Computed values

Q: What does rev-vdW-DF2 give for atomic Ru adsorbed on Ru(0001) precovered with 9.8 CO per nm² (1.02 nm² cell)?
A: The shortest bond from adsorbate Ru to surface Ru is 2.66 Å.